Simulation summary

When VZnCsP6O18 (P1) is calculated with r2SCAN+U, the energy above the convex hull is 0.0 meV per atom and the mass per unit volume is 3.01 g/cm^3.